Computed values

orthorhombic YTi₂Pt₂In₃ (Amm2) / DFT-r2SCAN / average QTAIM atomic volume of Y 14.4 Å³ / average QTAIM atomic volume of Ti 11.4 Å³ / average QTAIM atomic volume of Pt 25.1 Å³ / average QTAIM atomic volume of In 23.7 Å³
monoclinic Li₄Ca₂MgSi₂N₆ (C2/m) / DFT-r2SCAN / average QTAIM atomic volume of Li 3.1 Å³ / average QTAIM atomic volume of Ca 11.5 Å³ / average QTAIM atomic volume of Mg 5.5 Å³ / average QTAIM atomic volume of Si 3.5 Å³ / average QTAIM atomic volume of N 18.7 Å³
tetragonal La₂Pt₃AuZn₄ (P4̄m2) / DFT-r2SCAN / average QTAIM atomic volume of La 21.6 Å³ / average QTAIM atomic volume of Pt 25.1 Å³ / average QTAIM atomic volume of Au 22.4 Å³ / average QTAIM atomic volume of Zn 13.7 Å³
orthorhombic Ca₃Zn₂Ga₃ (Cmcm) / DFT-r2SCAN / average QTAIM atomic volume of Ca 15.0 Å³ / average QTAIM atomic volume of Zn 22.6 Å³ / average QTAIM atomic volume of Ga 28.7 Å³
triclinic C₁₇H₁₂BrFN₂O₂ (P1̄) / r²SCAN+rVV10 / average QTAIM atomic volume of C 9.8 Å³ / average QTAIM atomic volume of H 6.2 Å³ / average QTAIM atomic volume of O 17.7 Å³ / average QTAIM atomic volume of N 12.2 Å³ / average QTAIM atomic volume of Br 36.7 Å³ / average QTAIM atomic volume of F 16.6 Å³
YFe2AlC (Cmcm) / DFT-r2SCAN / average QTAIM atomic volume of Y 14.0 Å³ / average QTAIM atomic volume of Fe 16.8 Å³ / average QTAIM atomic volume of Al 10.3 Å³ / average QTAIM atomic volume of C 14.0 Å³
orthorhombic Ba₅Mg₂Sb₅F (Cmcm) / r²SCAN+rVV10 / average QTAIM atomic volume of Ba 29.1 Å³ / average QTAIM atomic volume of Mg 8.8 Å³ / average QTAIM atomic volume of Sb 52.8 Å³ / average QTAIM atomic volume of F 17.1 Å³
rhombohedral HfZrRh₂Sb₂ (R3m) / DFT-r2SCAN / average QTAIM atomic volume of Hf 14.8 Å³ / average QTAIM atomic volume of Zr 14.8 Å³ / average QTAIM atomic volume of Rh 21.7 Å³ / average QTAIM atomic volume of Sb 25.5 Å³